Computed values

Task: estimate the GGA-PBEsol result for a Ni2CuAl2(11-20) slab (P3m1, No. 156) (4.0 Å film).
Answer: work function 4.61 eV

Task: estimate the MGGAC result for HoPdBi (F-43m).
Answer: magnetization M 1.22 μB/atom